Computed values

Within PBEsol, Ni<sub>5</sub>PbAs [P4/mmm] (at the lattice parameters of Ni<sub>5</sub>GeAs) is found to have a density of electronic states g(E) within roughly 0.2 eV on either side of the Fermi level of 0.569 states/eV per atom.

Within rev-vdW-DF2, AsOFCl<sub>2</sub> [P2<sub>1</sub>/c] is found to have an electron effective mass m* of 0.84 m₀.